| Compound | Symmetry | System | Method | Remark | Result |
|---|---|---|---|---|---|
| ordered Ga0.25Al0.75N | Cm, No. 8 | - | DFT (PBE) | - | electron effective mass m* 0.27 m_0 |
| YScAlN3 | P3m1, No. 156 | neutral Al_Y, 24-atom cell, μi = μi(pure element) | DFT-LDA | doubtful: it includes the strain energy of another functional's geometry | energy of formation 1.97 eV |
| TaSbNbVO10 | Pm | - | DFT (PBEsol) | - | Ta–neighbour distance averaged over the 5 closest atoms 1.922 Å; Sb–neighbour distance averaged over the 5 closest atoms 1.950 Å |
| NaZnSb | P4/nmm | Ga substituting for Zn, 1 in 8 | DFT (PBEsol) | - | substitution energy E_sub 0.16 eV |
| cristobalite-type boron phosphate | I-4, No. 82 | - | MACE-MPA-0 (machine-learned potential) | - | ΔEf -2.48 eV atom⁻¹ |
| CrAlO2Cl2 | Pmm2, No. 25 | Co_Cr, 1 of 4 replaced | rev-vdW-DF2 | - | substitution energy E_sub 2.38 eV |
| L12 Cu3Au | Pm-3m | (111) surface, 8.8 Å film | r2SCAN meta-GGA | - | work function φ 4.85 eV |
| RuNiAl2 | Fm-3m | neutral Ru vacancy, 32-atom cell, from the pure elements | DFT (PBEsol) | - | energy of formation 0.78 eV |
| Ag3O4 (silver(II,III) oxide) | P2_1/c, No. 14 | (010) slab, 9.2 Å thick film | DFT (PBEsol) | - | surface formation energy 1.07 J m⁻² |
| CuPt-ordered Ga0.5Al0.5As | - | neutral v_As (next to 1 Al and 3 Ga), supercell size: 28 atoms | DFT (PBEsol) | - | theoretical largest spacing between adjacent energy levels near the Fermi level 0.760 eV; theoretical E_gap (HOMO-LUMO) 0.000 eV |
| InAl2N2P | P3m1, No. 156 | neutral v_P, supercell size: 24 atoms | LAK | - | density of electronic states g(E) within roughly 0.4 eV on either side of the Fermi level 0.116 states/eV per atom |
| ordered YSc0.5In0.25Ga0.25N2 | Cm, No. 8 | - | DFT (PBEsol) | - | ΔEf -1.38 eV atom⁻¹ |